Simulation summary

Calculations on Al6 As5 P1 [P3m1] with r2SCAN yield a m$_h$* (harmonic average over directions) of 0.353 m0.